MgP2 [#33] by PBEsol → ε(0) 9.7
Sr2Cd2In6O12Te [Fmm2] by r2SCAN (remark: doubtful) → ε(0) 9.1
RbKMgCl4 [#107] by PBEsol → ε(0) 10.1
AgSnGaF6 [#143], biaxial ε∥ = -3%, (0001) plane by PBEsol → ε(0) 18.3